r2SCAN predicts that CaIrIn3Ga (space group Pmma, no. 51) has a free-carrier plasma energy without interband screening of 3.42 eV, a lowest bare plasma energy over all polarisations of 2.63 eV, a position of the lowest plasmon resonance of 12.95 eV, an α_s (opaque sample) of 43 %, a luminous transmittance of a 10 nm thick film of 16 % and an energy width ΔE of the hyperbolic window of 0.00 eV. r2SCAN predicts that ZrCu6Zn6 (space group Immm, no. 71) has a smallest copper–copper separation d_min of 2.42 Å, a minimum Cu–Zn interatomic distance of 2.47 Å and a minimum Zr–Zn interatomic distance of 2.90 Å. r2SCAN predicts that Pd3Se2S (space group P4_2/mbc, no. 135) has a theoretical minimum direct energy gap of 0.54 eV. r²SCAN+rVV10 predicts that C6H18Cl2N18O4Zn (space group P3, no. 143) has a minimum N–H interatomic distance of 1.02 Å, a minimum C–H interatomic distance of 1.08 Å, a minimum C–N interatomic distance of 1.30 Å, a minimum O–Cl interatomic distance of 1.45 Å, a minimum Zn–N interatomic distance of 2.05 Å and a minimum H–Cl interatomic distance of 2.25 Å. r²SCAN + SOC predicts that Sr(PF6)Cl (space group R3m) has a r2SCAN-calculated gap including spin-orbit effects of 6.12 eV. r²SCAN+U predicts that AgPu(PO4)2 (space group P-1, no. 2) has an energy above the ground-state hull of 35 meV atom⁻¹ and a D_calc of 5.11 g/cm3. r2SCAN predicts that NbPdPtAl (space group P4mm) has a N(E_F) of 0.56 per eV per atom. r2SCAN predicts that Mg3Sn5 (space group Cmmm) has a Bader partial charge averaged over Mg sites of 1.48 e and a Bader partial charge averaged over Sn sites of -0.89 e. r2SCAN predicts that Zr2Cu2In (space group P4_2/mnm, no. 136) has a 4d-projected local density of states at the Fermi level per eV per zirconium atom of 0.74, a 3d-projected local density of states at the Fermi level per eV per copper atom of 0.095, a 5s-projected local density of states at the Fermi level per eV per indium atom of 0.013 and a 5p-projected local density of states at the Fermi level per eV per indium atom of 0.13. r²SCAN + SOC gives Na2Pb3Br8 (space group C2/m, no. 12) an energy separation of the spin-split valence bands of 0.00 meV, a spin-splitting parameter α of the valence band of 0.00 eV Å, a magnitude of the conduction-band spin splitting of 0.00 meV and a spin-splitting coefficient α_CB of 0.00 eV Å. r²SCAN+U predicts that SrMgV(PO4)2 (space group P-1) has a Bader partial charge averaged over Sr sites of 1.71 e, a Bader partial charge averaged over Mg sites of 1.78 e, a Bader partial charge averaged over V sites of 1.55 e, a Bader partial charge averaged over P sites of 3.87 e and a Bader partial charge averaged over O sites of -1.60 e. r2SCAN predicts that BaPdAu (space group P-6m2, no. 187) has a volume-normalised absorption cross-section of a small spherical particle in water over 400–700 nm of 17 μm²/μm³ and a volume-normalised absorption cross-section of a small spherical particle in water over 700–1350 nm of 8.0 μm²/μm³. r²SCAN+rVV10 gives C16H16N2O5Zn (space group P-1, no. 2) a m_e* (11° from [100]) of 20 m₀ and an electron effective mass m_e* (23° off the b-axis) of 36 m₀. r²SCAN+U predicts that Fe9Al15O32 (space group C2) has a band gap pressure coefficient of -7.8 meV/GPa, a theoretical band gap volume deformation potential of 1.59 eV, a normalized volume derivative of the magnetic moment, (V/M)(dM/dV) of 0.07 and a bulk modulus of 204 GPa. r2SCAN gives Bi2MgIrO6 (space group P2_1/c, no. 14) a plasma frequency ω_p of 0.46 eV, an rms electron group velocity at E_F of 1.07 ×10⁵ m/s, an electrical resistivity times electron MFP of 270 ×10⁻¹⁶ Ω m², a lowest Drude plasma frequency of 0.37 eV, a maximum Drude plasma frequency of 0.53 eV and a ρ_0λ along the best axis of 215 ×10⁻¹⁶ Ω m². r²SCAN+U gives Ni2V3W(PO4)6 (space group P1) a shear modulus of 52.9 GPa, a Young's modulus (Y) of 142 GPa, a Poisson ratio of 0.34, a D_calc of 3.90 g/cm3, a bulk modulus of 144 GPa and an A^U of 0.43. r2SCAN gives Zr3Pd3Zn2 (space group P6_3/mcm, no. 193) a N(E_F) of 0.85 per eV per atom. r²SCAN+U shifted to the HSE06 gap gives Li2Mn(HPO4)(PO4) (space group P2_1, no. 4) a direct optical absorption onset E_onset at 1 μm⁻¹ of 3.42 eV, a theoretical absorption threshold measured from the band-gap energy of 0.03 eV, a direct optical absorption onset E_onset at 10 μm⁻¹ of 4.09 eV, a direct absorption coefficient at 589 nm of 0.00 per μm and an ideal solar cell efficiency for a 0.5 μm thick absorber with direct absorption only of 1.1 %. r2SCAN gives Na2Mn2TiSe6 (space group C2/m) an electron DOS effective mass of 5.2 m₀, a 300 K effective density of conduction-band states N_C of 3e+20 per cm³, a splitting between the lowest CB and the next like-spin CB of 0.16 eV, a hole effective mass m_h* of 0.91 m₀, a hole DOS effective mass of 3.1 m₀ and an effective density of states in the valence band at 300 K of 1.4e+20 per cm³. r2SCAN predicts that MgHfZn2 (space group P4/mmm, no. 123) has a worst-axis ρ_0λ of 12.6 ×10⁻¹⁶ Ω m². r2SCAN gives NiPt (space group C2/m, no. 12) a net magnetization of 0.55 T and an electron spin polarisation at ε_F of -69 %. When NiPt (disordered, Fm-3m) is measured, the saturation moment per atom is 0.25 μB (disordered, vibrating sample magnetometer). r2SCAN gives Mg3Rh4Sn (space group P4/mmm, no. 123) a bulk elastic modulus of 146 GPa. r2SCAN predicts that RaSrCaSeO6 (space group F-43m, no. 216) has a principal EFG component V_zz at the Ra site of 0.00 ×10²¹ V/m², a principal EFG component V_zz at the Sr site of 0.00 ×10²¹ V/m², a principal EFG component V_zz at the Ca site of 0.00 ×10²¹ V/m², a principal EFG component V_zz at the Se site of 0.00 ×10²¹ V/m², a principal EFG component V_zz at the O site of 14.3 ×10²¹ V/m² and an O-site field-gradient asymmetry parameter of 0.17. HSE06 predicts that VOSe (space group P3m1, no. 156) has a theoretical bandgap energy of 0.00 eV.